Simulation summary

According to PBEsol on HSE06 geometries, Na on Mg's site next to Ti on Mg's site in MgO (space group Fm-3m) (charge 0, spin 1/2, about Cs symmetry, nucleus: Na with 6 O at 2.19 to 2.24 Å, part of the defect, 2.97 Å from the atom with the most spin) has a ²³Na NQCC of -0.50 MHz and a local spin population from Voronoi analysis of 0.002 electrons.
According to HSE06 (partly with r²SCAN force constants) + T-matrix and Boltzmann transport, Cd at the Si position in β-Si3N4 (space group P63/m, hexagonal) (direction-averaged, q = -2, n_def = 1e20 cm⁻³, carrier-phonon scattering not included) (remark: the same calculation in r2SCAN missed its lab check on dopants that give free carriers; the defect's scattering is probably a little low; this method makes the pure crystal's conductivity far too high) has a defect contribution to the thermal resistivity at room temperature of 14 m K/kW.
At the binary-encounter-Bethe (BEB) theory on G0W0 levels//ωB97X-D3(BJ) level, gaseous Pd(PF3)2 (name: bis(trifluorophosphine)palladium) (remark: not checked against measurements) shows a total ionization cross section at an incident electron energy of 10 eV of 0.162 Å², a total ionization cross section at an incident electron energy of 12 eV of 0.977 Å², a total ionization cross section at an incident electron energy of 15 eV of 2.28 Å², a total ionization cross section at an incident electron energy of 20 eV of 4.97 Å², a total ionization cross section at an incident electron energy of 30 eV of 10.3 Å² and a total ionization cross section at an incident electron energy of 50 eV of 15.7 Å².
According to optB88-vdW on rev-vdW-DF2 geometries, an ordered monolayer of the carboxylic acid C7H5F9O2 (R-COOH → RCOO* + ½ H2, R = 1H,1H,2H,2H-perfluorohexyl) on clean RuAl(110) surface (remark: not checked against measurements; r2SCAN+rVV10's magnetism here may be an artefact; a small difference, which magnifies errors) has a reaction energy per additional molecule as coverage goes from 2.28 to 2.66 nm⁻² (negative if favourable) of -1.7 eV and a reaction energy per additional molecule as coverage goes from 2.66 to 3.19 nm⁻² (negative if favourable) of -2.3 eV.
According to PBE0-D3(BJ)//ωB97X-D3(BJ), the gas-phase ligand exchange MoO2Cl2 + Ga(CH3)3 → MoO2(CH3)Cl + Ga(CH3)2Cl (remark: not checked against measurements) has a 298 K activation enthalpy for the singlet channel measured from the separated-reactant asymptote of -4.6 kJ/mol.
At the r²SCAN+rVV10 level, layered hexagonal phase of Al0.75Sc0.25N containing zinc at 4.17% and hafnium at 4.17% of the cation sites, constrained to stay flat (fully relaxed, single Al32Sc12Hf2Zn2N48 SQS) shows an average effective coordination number of Zn of 4.5, an average bond length lav of Zn of 2.098 angstrom, an average effective coordination number of N of 4.5 and an average bond length lav of N of 2.007 angstrom.
According to DFT (r2SCAN), Co interstitial migration in Ta5N6 (space group P63/mcm, hexagonal) has a net Bader charge of the Co atom in the transition state of 0.90 e, a magnetic moment of Co at the transition state of 1.87 μ_B, a relaxation volume ΔV_rel at the transition state of 8.7 Å³ and a nearest cobalt-nitrogen distance at the transition state of 2.10 angstrom.
According to DD-RSH-CAM, Sn at the Ga position in AlGaSb2 (space group P-4m2, tetragonal) (atomically ordered alloy) has a minimum Sn–Sb interatomic distance in charge state +1 of 2.78 angstrom and an off-centre displacement of the Sn atom at charge +1 of 0.01 angstrom.
According to hybrid DFT (HSE06), Sc on C's site in C (space group Fd-3m) (charge 0, spin 1/2, about Cs symmetry, nucleus: Sc with 12 C at 1.86 to 2.64 Å, part of the defect, 1.86 Å from the atom with the most spin) has a local spin population from Voronoi analysis of 0.114 electrons, a local s-channel spin population (PAW-sphere projection) of -0.001 electrons, a l = 1 component of the spin population in the atom's PAW sphere of 0.065 electrons and a d-projected spin magnetization within the atom's PAW sphere of 0.154 electrons.
According to RPBE at r²SCAN's lattice, B on Be's site next to F on O's site in wurtzite BeO (space group P63mc) (charge +1, Cs symmetry) has an average distance between the defect B atom and 3 neighboring O atoms of 1.506 angstrom and an average distance between the defect F atom and 3 neighboring Be atoms of 1.668 angstrom.
According to harmonic transition-state theory on rev-vdW-DF2, CH3CCH* dissociation into CH3C* and CH* on the Co/Si-terminated CoSi2(110) surface (remark: this method missed its lab check on barriers) has a log10 of the forward rate coefficient in s⁻¹ at 200 °C of -5.3, a log10 of the forward rate coefficient in s⁻¹ at 300 °C of -2.1, a log10 of the forward rate coefficient in s⁻¹ at 400 °C of 0.2, a log10 of the backward rate constant in site⁻¹ s⁻¹ at 300 °C and unit coverages of 0.2 and a log10 of the reactive sticking coefficient at 300 °C of 0.0.
According to DD-r²SCAN, a pair made of Al at the Si position and antisite C on the Si sublattice in 4H-SiC (ground-state structure at each charge state q) (remark: not checked against measurements) has a charge-state transition level (0/-1) referenced to the VBM of 0.59 eV, a d(ET − EV)/dp, 0/-1 level of 0 meV/GPa and a pressure coefficient of the (0/-1) transition level relative to the conduction band, as depth below the CBM of 3 meV/GPa.